Computed values

cubic GaZnPdIr (space group F-43m) / WC / electronic density of states near the Fermi level (within about 0.2 eV) 0.394 states/eV per atom / mean carrier speed at the Fermi energy 6.085 10⁵ m/s
hexagonal Na2K4PAs (space group P-6m2) / r2SCANh / volume per atom 31 Å³ per atom
SnSiO4 (space group Cmmm), -3% biaxial strain in the (001) plane / DFT (PBEsol) / volume per atom 10 Å³ per atom
Al5NAs4 (space group Imm2) / DFT-LDA / electronic density of states near the Fermi level (within about 0.2 eV) 0.016 states/eV per atom
monoclinic magnesium metaphosphate (space group C2/m) / optB88-vdW / electron effective mass m* 0.48 m_0
hexagonal AuAgNa6O2 (space group P-6m2) / mTASK / electron effective mass m* 1.75 m_0
tetragonal Cd3AuBa (space group I4mm) / PET-OMat-S (machine-learned potential) (remark: without LO-TO splitting) / highest optical phonon frequency at Γ 124 1/cm
CdHgTe2 (space group P3m1) / r2SCAN meta-GGA / ΔEf -0.4 eV atom⁻¹